{"compound": "BaTiBi3", "space_group": "P63/mmc", "method": "DFT-HSE06", "remark": "doubtful: it includes the strain energy of another functional's geometry", "enthalpy of formation [eV atom⁻¹]": -0.51}
{"compound": "tetragonal Mg4 O5 V1", "space_group": "I4/m", "method": "PBEsol+DMFT", "remark": "not the ground state", "maximum long-time d-shell magnetic moment in the paramagnetic phase [μB]": 2.921, "max. d-shell μ_inst [μB]": 2.993}
{"compound": "(110) cubic Al1 Fe1 Mn1 Mo1 surface", "space_group": "F-43m", "system": "slab thickness = 4.1 Å", "method": "rev-vdW-DF2", "remark": "doubtful: it includes the strain energy of another functional's geometry", "E_surf [J/m2]": 2.72}
{"compound": "rhombohedral Al4 C6 Hf2 Zr1", "space_group": "R-3m", "system": "neutral zirconium vacancy (V_{Zr}), 52-atom cell, μ_i = μ_i(pure element)", "method": "DFT-PBEsol", "formation energy [eV]": 9.84}
{"compound": "monoclinic ordered ZnS0.75Se0.25", "space_group": "Cm", "system": "neutral selenium vacancy (V_{Se}) (site 1 of 2), 32-atom cell, μ_i = μ_i(pure element)", "method": "DFT-HSE06", "formation energy [eV]": 3.63}
{"compound": "tetragonal As2 Cd1", "space_group": "I4_122", "system": "scandium atom occupying a cadmium lattice site (Sc_{Cd}), 1 in every 8 substituted", "method": "DFT-PBEsol", "ΔE_sub [eV]": -0.88}
{"compound": "rhombohedral Cu9 Ga2 Sc1", "space_group": "R-3m", "system": "indium atom occupying a gallium lattice site (In_{Ga}), 1 in every 8 substituted", "method": "PET-OMAD-S (machine-learned potential)", "ΔE_sub [eV]": 0.00}
{"compound": "tetragonal B2 Nb3", "space_group": "P4/mbm", "system": "nitrogen atom occupying a boron lattice site (N_{B}), 1 in every 12 substituted", "method": "SCAN+rVV10", "N(E) within ~0.4 eV of E_F [states/eV per atom]": 0.276}
{"compound": "hexagonal Cu3 La1", "space_group": "P6_3/mmc", "method": "DFT-HSE06", "volume [Å³/atom]": 19.4}
{"compound": "Ag1 Pd1 Sn2", "system": "(11-20)-cut slab, thickness ≈ 10 Å, Ga substituted for the outermost Sn", "method": "DFT-PBEsol", "work function [eV]": 4.30}
{"compound": "hexagonal Al3 Ge2 Ni1 Sr3", "space_group": "P-62m", "system": "tin atom occupying an aluminum lattice site (Sn_{Al}), doped with 16.7% tin", "method": "LDA (VWN)", "N(E) within ~0.4 eV of E_F [states/eV per atom]": 0.413}
{"compound": "tetragonal Co4 Ir3 Pt1", "space_group": "P4mm", "method": "PBEsol+DMFT", "maximum long-time d-shell magnetic moment in the paramagnetic phase [μB]": 1.131, "max. d-shell μ_inst [μB]": 1.731}
{"compound": "(101) tetragonal Co2 Ni3 Pt2 surface", "space_group": "I4/mmm", "system": "slab thickness = 7.8 Å", "method": "DFT-PBEsol", "N(E) within ~0.2 eV of E_F [states/eV per atom]": 1.425, "electron spin polarization in an energy window around E_F [%]": -61.43, "maximum site-projected spin moment [μB]": 1.946}
{"compound": "TaW2S6", "space_group": "Cm", "system": "neutral S vacancy (site 4 of 6), 27-atom cell", "method": "r2SCAN+D3(BJ)", "N(E) within ~0.4 eV of E_F [states/eV per atom]": 0.340}
{"compound": "(010) orthorhombic Mo2 V3 W3 surface", "space_group": "Immm", "system": "slab thickness = 10.9 Å", "method": "DFT-r2SCAN", "mean distance to the closest neighbouring atom [angstrom]": 2.635, "separation of the film's two opposite outermost atomic planes [angstrom]": 8.726, "minimum distance between any two atoms [angstrom]": 2.610}
{"compound": "monoclinic In1 Se2", "space_group": "C2/m", "method": "DFT (LDA)", "volume [Å³/atom]": 24.8}
{"compound": "trigonal Ag1 F6 K1 Si1", "space_group": "P312", "system": "neutral interstitial oxygen (O_{i}), 27-atom supercell", "method": "DFT-HSE06", "remark": "doubtful: the run may have ended in a false, metastable or unconverged electronic or spin state", "calculated largest gap near E_F [eV]": 3.001, "calculated energy gap between occupied and unoccupied states [eV]": 0.000}
{"compound": "orthorhombic O4 Sc2 Sr1", "space_group": "Cmcm", "system": "neutral oxygen vacancy (V_{O}) (next to 4 Sc), 42-atom supercell", "method": "GW (G0W0@PBEsol)", "calculated largest gap near E_F [eV]": 2.320, "calculated energy gap between occupied and unoccupied states [eV]": 1.592}
{"compound": "ordered TaW4.5Mo0.5", "system": "(10-10)-cut slab, thickness ≈ 8 Å, indexed as {211} in the underlying cubic cell, Re substituted for the outermost W", "method": "HSE12s", "calculated energy gap [eV]": 0.00}
{"compound": "Pd5Ni3", "space_group": "P4/mmm", "system": "Co substituting for Ni (site 2 of 2), 8.33% Co", "method": "r2SCAN+rVV10", "N(E) within ~0.4 eV of E_F [states/eV per atom]": 0.974, "electron spin polarization in an energy window around E_F [%]": -64.50, "total magnetization of the cell [μB]": 18.5, "maximum site-projected spin moment [μB]": 2.298}
{"compound": "(10-10) hexagonal Ir1 Rh2 Sc3 Sn3 surface", "space_group": "P-62m", "system": "slab thickness = 19.2 Å", "method": "DFT-r2SCAN", "N(E) within ~0.2 eV of E_F [states/eV per atom]": 0.660}
{"compound": "hexagonal B2 Ca1 Co3", "space_group": "P6/mmm", "system": "neutral cobalt vacancy (V_{Co}), 36-atom cell, μ_i = μ_i(pure element)", "method": "PET-OMat-S (machine-learned potential)", "formation energy [eV]": 2.15}
{"compound": "Cs3LaI6", "space_group": "P42/m", "system": "Sr substituting for La, 1 in 4", "method": "DFT-r2SCAN", "ΔE_sub [eV]": 2.33}
{"compound": "Ge1 Ir1 Y2", "system": "(010)-cut slab, film thickness ~8 Å, plane indexed on the ordered lattice", "method": "rev-vdW-DF2", "work function [eV]": 3.81}